Calculated properties

fcc Cu Σ7 (321)[-111] symmetrical tilt boundary containing Ru, substituting for Cu 3.4 Å from the boundary plane, one solute atom per 0.96 nm² by r²SCAN (remark: this method missed its lab check) → ΔE_seg (bulk Cu substitutional reference, negative = exothermic segregation) -0.05 eV